Calculations on Sr2MgGa3Al4 (P-4m2) with r²SCAN yield a zz component of the Sr electric-field-gradient tensor in its principal axis system of -2.35 ×10²¹ V/m², a quadrupole asymmetry parameter for strontium of 0.99, a magnitude of the Sr quadrupole coupling constant of 17.3 MHz, a highest NQR transition frequency for Sr of 2.64 MHz, a zz component of the Mg electric-field-gradient tensor in its principal axis system of -1.69 ×10²¹ V/m² and a quadrupole asymmetry parameter for magnesium of 0.00.